CW [P-6m2], WC prototype, under negative hydrostatic pressure / r2SCAN (remark: past the first instability in r2SCAN) / volumetric strain at 12% mean normal strain 40.4 % / volumetric strain at 14% mean normal strain 48.1 % / volumetric strain at 16% mean normal strain 56.0 % / volumetric strain at 18% mean normal strain 64.1 % / volumetric strain at 20% mean normal strain 72.6 %
NTi [Fm-3m], isotropic in-plane tensile strain, (110) orientation, out-of-plane lattice spacing optimized / r2SCAN (remark: run without spin, though a magnetic state lies lower at the highest stress; past the first instability in r2SCAN) / ΔV/V0 at 8% biaxial strain 12.2 %